DFT results

Within r2SCAN+rVV10, CdTe in P63/m is found to have an electron density-of-states effective mass of 0.15 m_0, a 300 K effective density of conduction-band states NC of 1.4e+18 per cm³, an E_CB2 − E_CB1 of 0.76 eV, an effective mass (holes) of 0.51 m_0, a valence-band density-of-states effective mass of 0.79 m_0 and an effective density of states at the valence band edge at 300 K of 1.8e+19 per cm³. As measured, CdTe (F-43m) has a hole mass of 0.63 m_e.
TlBaAsS4 in P2_1/m was studied in r2SCAN+rVV10 shifted to the HSE06 gap, where its theoretical E_onset − Eg equals 0.50 eV, its direct absorption edge (α = 10 μm⁻¹) equals 3.47 eV, its absorption coefficient at 589 nm from direct transitions equals 0.00 per μm and its maximum theoretical PV efficiency for a 0.5-micrometer-thick absorber (direct absorption only) equals 3.9 %.
Y2Ni4IrAs3 in P-4m2 was studied in hybrid DFT (HSE06), where its theoretical band-gap energy equals 0.00 eV.
Within hybrid DFT (HSE06), CoPd3O6 in Cmmm is found to have a theoretical direct band gap of 1.29 eV.
Na3Tl3ZnBr8 in R-3m was studied in r2SCAN+rVV10, where its minimum zinc–bromine bond distance d_min equals 2.66 angstrom, its minimum sodium–bromine bond distance d_min equals 2.92 angstrom and its minimum thallium–bromine bond distance d_min equals 3.27 angstrom.
RbZn4As3 in R-3m was studied in r2SCAN+SOC, where its spin splitting of the valence band equals 0.00 meV, its α (VB spin splitting) equals 0.00 eV Å, its magnitude of the conduction-band spin splitting equals 0.00 meV and its spin-splitting parameter α of the conduction band equals 0.00 eV Å.
Within DFT (r2SCAN), thorium(IV) sulfide in Fm-3m is found to have an electron density-of-states effective mass of 5.4 m_0, a 300 K effective density of conduction-band states NC of 3.1e+20 per cm³, an E_CB2 − E_CB1 of 0.00 eV, an effective mass (holes) of 0.68 m_0, a valence-band density-of-states effective mass of 5.0 m_0 and an effective density of states at the valence band edge at 300 K of 2.8e+20 per cm³.
Within DFT (r2SCAN), Cu9S8 in Fm-3m is found to have a D(EF) of 0.97 per eV per atom.